DFT results

| Formula | Space group | System | expt. | Theory | Remark | Result |
|---|---|---|---|---|---|---|
| AlSr2O3H | I4mm | under biaxial strain of +3% in the (110) plane, other dimensions fixed | - | HSE06+BSE | - | binding energy of the lowest zero-momentum exciton 0.648 eV; lowest bright exciton energy 5.040 eV; RI at 589 nm (incl. excitons) 2.020 |
| double perovskite NbAlSr2O6 | - | - | - | G0W0+BSE | - | binding energy of the lowest zero-momentum exciton 0.750 eV; RI at 589 nm (incl. excitons) 2.151 |
| Zr2CN4 | P-3m1 | - | - | HSE06+BSE | - | binding energy of the lowest zero-momentum exciton 0.290 eV; RI at 589 nm (incl. excitons) 2.679 |
| AlBN2 | Cm | +0.5% biaxial strain in the (010) plane | - | HSE06+BSE | - | binding energy of the lowest zero-momentum exciton 0.593 eV; RI at 589 nm (incl. excitons) 2.299 |
| RbK2LaBr6 | R3 | +0.5% biaxial strain in the (0001) plane | - | HSE06+BSE | doubtful | binding energy of the lowest zero-momentum exciton 2.021 eV; lowest bright exciton energy 3.780 eV; RI at 589 nm (incl. excitons) 1.800 |
| AlVO4 | Cmcm | - | - | G0W0+BSE | - | binding energy of the lowest zero-momentum exciton 1.284 eV; lowest bright exciton energy 4.238 eV; RI at 589 nm (incl. excitons) 2.021 |
| KNO3 | Pmmn | - | - | HSE06+BSE | - | binding energy of the lowest zero-momentum exciton 4.443 eV |
| RbMgAsCl6 | P312 | - | - | G0W0+BSE | - | binding energy of the lowest zero-momentum exciton 1.199 eV; lowest bright exciton energy 4.574 eV; RI at 589 nm (incl. excitons) 1.879 |
| ZnRbSbI6 | P312 | - | - | HSE06+BSE | - | binding energy of the lowest zero-momentum exciton 0.659 eV; lowest bright exciton energy 2.408 eV |
| β-TiAl2O5 | - | - | refractive index 2.04 (orthorhombic, at 589 nm, greatest principal value) | HSE06+BSE | - | binding energy of the lowest zero-momentum exciton 1.094 eV; lowest bright exciton energy 3.959 eV; RI at 589 nm (incl. excitons) 2.050 |
| NaBO2 | Cmc21 | +3% uniaxial strain parallel to [010] | unstrained NaBO2 (R-3c): refractive index 1.57 (at 589 nm, middle principal value) | HSE06+BSE | - | binding energy of the lowest zero-momentum exciton 1.355 eV; lowest bright exciton energy 4.660 eV; RI at 589 nm (incl. excitons) 1.587 |
| KB2SbO6 | R-3 | - | - | HSE06+BSE | - | binding energy of the lowest zero-momentum exciton 1.572 eV; lowest bright exciton energy 4.619 eV; RI at 589 nm (incl. excitons) 1.740 |